Calculated properties

DFT-PBEsol gives Ru6Al5P [Immm] a lowest zone-center optical phonon frequency (negative if imaginary) of 120.5 1/cm.
MACE-MPA-0 (machine-learned potential) gives PtNi2In [I-4m2] a lowest zone-center optical phonon frequency (negative if imaginary) of 114.7 1/cm.
DFT-PBEsol gives Rb2GeH5F [I4mm] a lowest zone-center optical phonon frequency (negative if imaginary) of 70.37 1/cm.
DFT-PBEsol gives CsLaSeTe [R3m] a lowest zone-center optical phonon frequency (negative if imaginary) of 51.70 1/cm.
DFT-PBEsol gives PuRh3 [Pm-3m] (+3.6% (111) biaxial strain, out-of-plane dimension fixed) a lowest zone-center optical phonon frequency (negative if imaginary) of 53.96 1/cm.
MACE-MPA-0 (machine-learned potential) predicts that Rb2LiInH6 [Fm-3m] has a lowest zone-center optical phonon frequency (negative if imaginary) of 84.27 1/cm.
PET-MAD-S 1.6 (machine-learned potential) predicts that Ba2SrZn3In9 [Fmm2] has a lowest zone-center optical phonon frequency (negative if imaginary) of 48.69 1/cm.
DFT (LDA) gives V2Mn [I4/mmm] a lowest zone-center optical phonon frequency (negative if imaginary) of 228.6 1/cm.
MACE-MPA-0 (machine-learned potential) gives Li2TlAsI6 [R-3] a lowest zone-center optical phonon frequency (negative if imaginary) of 24.67 1/cm.
DFT-PBEsol gives Nb11Cr [Cmmm] a lowest zone-center optical phonon frequency (negative if imaginary) of 103.9 1/cm.
PET-OMat-S (machine-learned potential) gives TiTa2VC3 [R3m] a lowest zone-center optical phonon frequency (negative if imaginary) of 84.78 1/cm.
BEEF-vdW predicts that SrCaNI [P6_3mc] has a lowest zone-center optical phonon frequency (negative if imaginary) of 44.62 1/cm.